DFT results

When a neutral vacant Si site (site 2 of 4) in Mo3WSi8 (#12) (36-atom cell, from the pure elements) is calculated with PET-OMat-S (machine-learned potential), the defect formation enthalpy ΔH_f is 2.21 eV.

When a neutral native Se interstitial in chalcopyrite copper gallium diselenide (32-atom cell, from the pure elements) is calculated with PBEsol+D3 (remark: doubtful: it includes the strain energy of another functional's geometry), the defect formation enthalpy ΔH_f is 2.22 eV.

When a neutral In-on-Cd antisite in CdIn2Se4 (P-42m) (28-atom cell, from the pure elements) is calculated with PET-MAD-S 1.6 (machine-learned potential), the defect formation enthalpy ΔH_f is 0.01 eV.

We ran DFT (PBEsol) on a neutral Hg interstitial in Cs2HgGeCl6 (Amm2) (30-atom cell, from the pure elements) and found that its defect formation enthalpy ΔH_f is 1.35 eV.

When a neutral vacant Ga site in AlGaS3 (#2) (30-atom cell, from the pure elements) is calculated with DFT (PBE), the defect formation enthalpy ΔH_f is 3.67 eV.

When neutral Te on the In site (next to 1 In, 2 Se and 1 Te) in Ga2In2S2TeSe (#157) (24-atom cell, from the pure elements) is calculated with DFT (PBEsol) (remark: doubtful: it includes the strain energy of another functional's geometry), the defect formation enthalpy ΔH_f is 2.14 eV.

When a neutral native Al interstitial in AlGa2As3 (#115) (24-atom cell, from the pure elements) is calculated with DFT (PBEsol), the defect formation enthalpy ΔH_f is 2.49 eV.

We ran PET-OMat-S (machine-learned potential) on a neutral vacant P site in wurtzite gallium phosphide (#186) (36-atom cell, Ga-rich) and found that its defect formation enthalpy ΔH_f is 2.31 eV.

We ran SevenNet-l3i5 (machine-learned potential) on a neutral Li interstitial in Ge2Si3 (R3m) (40-atom cell, Si-rich) and found that its defect formation enthalpy ΔH_f is -0.11 eV.

When a neutral vacant Te site (site 3 of 4) in aluminum telluride (#146) (30-atom cell, Al-rich) is calculated with rev-vdW-DF2, the defect formation enthalpy ΔH_f is 2.35 eV.

We ran RPBE on neutral Ti on the Zn site in L12 Zn3Ti (32-atom cell, Ti-rich) (remark: doubtful: it includes the strain energy of another functional's geometry) and found that its defect formation enthalpy ΔH_f is 0.30 eV.

When a neutral B interstitial in α-Ti (P63/mmc) (36-atom cell, from the pure elements) is calculated with DFT (PBE), the defect formation enthalpy ΔH_f is -0.28 eV.

When neutral Na on the Li site in LiNa2SbO4 (#187) (under -1% of biaxial strain in the (0001) plane (on the ordered crystal's own axes), 32-atom cell, from the pure elements) is calculated with revTPSS (remark: doubtful: it includes the strain energy of another functional's geometry), the defect formation enthalpy ΔH_f is 0.87 eV.

We ran DFT (PBEsol) on neutral As on the P site in CuPt-ordered Ga2PAs (28-atom cell, from the pure elements) and found that its defect formation enthalpy ΔH_f is 0.12 eV.

We ran TPSS on a neutral vacant Na site in monoclinic sodium hydroxide (24-atom cell, from the pure elements) (remark: doubtful: it includes the strain energy of another functional's geometry) and found that its defect formation enthalpy ΔH_f is 3.78 eV.

We ran vdW-DF2 on neutral Li in an interstitial position in hafnium ditelluride (#164) (under +1.2% of biaxial strain in the (0001) plane, 27-atom cell, Te-rich) (remark: doubtful: it includes the strain energy of another functional's geometry) and found that its defect formation enthalpy ΔH_f is -0.62 eV.

When a neutral vacant O site (next to 1 Fe and 1 Nb) in barium iron niobate (#123) (30-atom cell, from the pure elements) is calculated with DFT (PBEsol) (remark: not the ground state), the defect formation enthalpy ΔH_f is 3.93 eV.

We ran DFT (PBEsol) on a neutral vacant Cd site (site 1 of 3) in Zn3Cd3S5Se (#156) (36-atom cell, from the pure elements) and found that its defect formation enthalpy ΔH_f is 3.65 eV.

We ran PBE+D3(BJ) on neutral Hg on the Zn site (site 1 of 3) in ZnHgS2 (#8) (36-atom cell, from the pure elements) (remark: doubtful: it includes the strain energy of another functional's geometry) and found that its defect formation enthalpy ΔH_f is 1.21 eV.

We ran DFT (PBEsol) on a neutral vacant W site in ditungsten boride (#140) (24-atom cell, B-rich) and found that its defect formation enthalpy ΔH_f is 2.41 eV.

When a neutral native Sb interstitial in GeSb2Se4 (#166) (28-atom cell, from the pure elements) is calculated with DFT (PBE) (remark: doubtful: it includes the strain energy of another functional's geometry), the defect formation enthalpy ΔH_f is 2.51 eV.

We ran DFT (PBEsol) on a neutral vacant Ti site in B2 RuTi (#221) (32-atom cell, Ru-rich) and found that its defect formation enthalpy ΔH_f is 2.58 eV.

When a neutral Te-on-Zn antisite in ZnTe (F-43m) (32-atom cell, Te-rich) is calculated with DFT (PBEsol), the defect formation enthalpy ΔH_f is 1.82 eV.

When a neutral vacant S site (site 2 of 4) in WMo3S8 (#44) (24-atom cell, from the pure elements) is calculated with DFT-LDA (remark: doubtful: it includes the strain energy of another functional's geometry), the defect formation enthalpy ΔH_f is 3.48 eV.